DFT results

4H-SiC (space group P63mc), silicon-site boron (B_Si), 4H polytype, charge 0, spin 1/2, on the hexagonal site of Si, about Cs symmetry, nucleus: C with 4 Si at 1.89 Å, 2.96 Å from the atom with the most spin, mean of 2 alike; HSE06; ¹³C hyperfine A-tensor eigenvalue closest to zero 7.11 MHz; principal ¹³C hyperfine coupling constant of intermediate magnitude 7.36 MHz; largest-magnitude principal component of the carbon-13 HFC tensor 23.5 MHz; core polarisation term of the ¹³C isotropic HFCC -5.82 MHz